DFT results

breakdown of Ru(CH2CHCHCH2)(CO)3 already adsorbed on ruthenium (0001) into Ru(CO)3* and CH2CHCHCH2* by RPBE//rev-vdW-DF2 (remark: this method puts whole depositions too far uphill) → energy of reaction with all species adsorbed separately -0.18 eV
elementary step CH2CH* + * → CH2C* + H* on Mo(110) by rev-vdW-DF2 (remark: not checked against measurements) → energy of reaction with all species adsorbed separately -0.21 eV
SiOCH, modeled as methylated amorphous SiO2 with 2.8 Si-CH3 and 1.4 OH per nm², reaction CF3COOH → O2CCF3* + H* (opening one of the surface's Si-O bonds), 1.45 nm² cell by r2SCAN+rVV10 (remark: not checked against measurements; one patch of a glass that a learned potential made; the slab may have a lower form) → reaction energy from the separated reactants to the adsorbed products 0.14 eV